DFT results

Task: estimate the GGA-PBEsol result for the band of the rock of GeH3 bonded to Ge (2 modes per cell) at the reacting site after the step Ge2H6(g) → Ge2H5* + H* (at the two atoms of one dimer (bare Ge and bare Ge)) on Si(001)-(2×1) surface terminated with hydrogen except at the reaction site (A_cell = 2.4 nm²) (remark: not checked against measurements; the product may have lower forms).
Answer: integrated IR absorption intensity per cell, polarised along the surface normal 6.6 km/mol